r²SCAN+U gives monoclinic MoBaF7 [P21/m, no. 11] a depth of the opposite-spin VBM below the overall VBM of 2.28 eV and an energy of the other spin channel's band edge above the conduction band minimum of 0.67 eV.

r²SCAN+rVV10 gives monoclinic CrNa2SbTe4 [P2/m, no. 10] a depth of the opposite-spin VBM below the overall VBM of 0.11 eV and an energy of the other spin channel's band edge above the conduction band minimum of 1.13 eV.

r²SCAN+U gives Li2CaMnCl6 [R3] a depth of the opposite-spin VBM below the overall VBM of 0.70 eV and an energy of the other spin channel's band edge above the conduction band minimum of 0.44 eV.

r²SCAN+U gives monoclinic Ra2CuO6H6 [P21/c, no. 14] a depth of the opposite-spin VBM below the overall VBM of 0.80 eV and an energy of the other spin channel's band edge above the conduction band minimum of 1.33 eV.

r2SCAN meta-GGA gives monoclinic Pu2N2F [C2/m, no. 12] a depth of the opposite-spin VBM below the overall VBM of 1.32 eV and an energy of the other spin channel's band edge above the conduction band minimum of 1.12 eV.

r²SCAN+U predicts that Sr2CrSnO6 [C2/m] has a depth of the opposite-spin VBM below the overall VBM of 0.60 eV and an energy of the other spin channel's band edge above the conduction band minimum of 1.60 eV.

r²SCAN+U+rVV10 predicts that TlCrTiCl6 [C2/c] has a depth of the opposite-spin VBM below the overall VBM of 1.68 eV and an energy of the other spin channel's band edge above the conduction band minimum of 0.62 eV.

r2SCAN meta-GGA predicts that rhombohedral RuInF6 [R-3, no. 148] has a depth of the opposite-spin VBM below the overall VBM of 0.43 eV and an energy of the other spin channel's band edge above the conduction band minimum of 0.85 eV.

r²SCAN+U+rVV10 predicts that monoclinic TiMnCsBr6 [C2, no. 5] has a depth of the opposite-spin VBM below the overall VBM of 1.20 eV and an energy of the other spin channel's band edge above the conduction band minimum of 0.70 eV.

r²SCAN+rVV10 predicts that rhombohedral NpRbS2 [R-3m, no. 166] has a depth of the opposite-spin VBM below the overall VBM of 2.32 eV and an energy of the other spin channel's band edge above the conduction band minimum of 0.47 eV.

r²SCAN+rVV10 predicts that monoclinic C16H12CoN6S2 [C2/c, no. 15] has a depth of the opposite-spin VBM below the overall VBM of 0.33 eV and an energy of the other spin channel's band edge above the conduction band minimum of 1.14 eV.

r²SCAN+rVV10 gives SrPuO2(TeO3)2 [C2/m] a depth of the opposite-spin VBM below the overall VBM of 0.38 eV and an energy of the other spin channel's band edge above the conduction band minimum of 0.44 eV.